Simulation summary

MgNi6In8 (R-3, rhombohedral) by DFT-r2SCAN → reflectance at a wavelength of 450 nm 49 %, reflectance at a wavelength of 550 nm 50 %, reflectance at a wavelength of 633 nm 49 %, reflectance at a wavelength of 650 nm 49 %
Ba5CaMg4 (P4/mmm) by DFT-r2SCAN → reflectance at a wavelength of 450 nm 50 %, reflectance at a wavelength of 550 nm 53 %, reflectance at a wavelength of 633 nm 48 %, reflectance at a wavelength of 650 nm 47 %
Ti5Sn3B (P63/mcm) by DFT-r2SCAN → reflectance at a wavelength of 450 nm 46 %, reflectance at a wavelength of 550 nm 50 %, reflectance at a wavelength of 633 nm 55 %, reflectance at a wavelength of 650 nm 56 %
ZrNi5Zn7 (Imm2, orthorhombic) by DFT-r2SCAN → reflectance at a wavelength of 450 nm 54 %, reflectance at a wavelength of 550 nm 59 %, reflectance at a wavelength of 633 nm 61 %, reflectance at a wavelength of 650 nm 62 %
Zr5RuCu4 (P4/mmm, tetragonal) by DFT-r2SCAN → reflectance at a wavelength of 450 nm 43 %, reflectance at a wavelength of 550 nm 50 %, reflectance at a wavelength of 633 nm 53 %, reflectance at a wavelength of 650 nm 54 %
Rh2Ga (Pnma, orthorhombic) by DFT-r2SCAN → reflectance at a wavelength of 450 nm 59 %, reflectance at a wavelength of 550 nm 67 %, reflectance at a wavelength of 633 nm 67 %, reflectance at a wavelength of 650 nm 67 %
Zr6PdGa (Pm-3) by DFT-r2SCAN → reflectance at a wavelength of 450 nm 60 %, reflectance at a wavelength of 550 nm 68 %, reflectance at a wavelength of 633 nm 74 %, reflectance at a wavelength of 650 nm 74 %
Ho4Ir7Ge6 (Im-3m) by DFT-r2SCAN → reflectance at a wavelength of 450 nm 50 %, reflectance at a wavelength of 550 nm 51 %, reflectance at a wavelength of 633 nm 47 %, reflectance at a wavelength of 650 nm 47 %